First-principles data

the learned potential PET-MAD (at r2SCAN's structures) gives Zr3Pt3Sb4 (I-43d) a formation energy by a learned potential of -0.902 eV per atom, a height by a learned potential above the mixture, or above the other try of 19 meV per atom and a pressure by a learned potential at DFT's cell of -0.3 GPa. the learned potential PET-OMATPES (at r2SCAN's structures) gives ScW(BO3)2 (R-3, #148) a formation energy by a learned potential of -2.617 eV per atom, a height above the mixture of other formulas by a learned potential of 174 meV per atom and a pressure by a learned potential at DFT's cell of 1.2 GPa. the learned potential PET-OMATPES (at r2SCAN's structures) predicts that ZrNiSb (Pnma, #62) has a formation energy by a learned potential of -0.696 eV per atom, a height above the mixture of other formulas by a learned potential of 18 meV per atom and a pressure by a learned potential at DFT's cell of 0.0 GPa. the learned potential PET-MAD (at r2SCAN's structures) gives AcPt2Ge2 (I4/mmm, #139) a formation energy by a learned potential of -0.895 eV per atom, a height by a learned potential above the mixture, or above the other try of -15 meV per atom and a pressure by a learned potential at DFT's cell of 0.0 GPa. the learned potential PET-OMATPES (at r2SCAN+rVV10's structures) gives RbMn4AsSe3 (Amm2, #38) a formation energy by a learned potential of -0.805 eV per atom, a height above the mixture of other formulas by a learned potential of 129 meV per atom and a pressure by a learned potential at DFT's cell of 3.9 GPa. the learned potential PET-OMATPES (at r2SCAN's structures) predicts that Ba2Cr2N5 (C2/c, #15) has a formation energy by a learned potential of -1.054 eV per atom, a height by a learned potential above the mixture, or above the other try of -48 meV per atom and a pressure by a learned potential at DFT's cell of 0.4 GPa. the learned potential PET-MAD (at r2SCAN+rVV10's structures) predicts that CsThCl5 (Pnma, #62) has a formation energy by a learned potential of -2.507 eV per atom, a height by a learned potential above the mixture, or above the other try of 22 meV per atom and a pressure by a learned potential at DFT's cell of 0.5 GPa.